{"formula": "Pb₄SeS₃", "sg": "Pm-3m, no. 221", "case": "+1.2% biaxial strain in the (001) plane", "xc": "DFT (PBE)", "lowest optical phonon at the zone centre (negative if imaginary) [cm⁻¹]": -51.96}